Calculated properties

r2SCAN predicts that the (11-20) surface of CaZrO3 [R3c] has an ionization energy of 6.18 eV.
r2SCAN gives orthorhombic Al₂Mn₃Ge [Cmmm] a calculated band gap of 0.00 eV.